Simulation summary

When TiSnO₄ (space group Cmmm) is calculated with DFT-HSE06, the calculated band gap is 3.33 eV. We ran HSE06@PBE on InGaO₃ (space group R3c) (+1.6% uniaxial strain along [11-20]) and found that its calculated band gap is 3.27 eV. In experiments on unstrained InGaO3 (β-Ga2O3 type, C2/m), the band gap is 3.3 eV (approximate).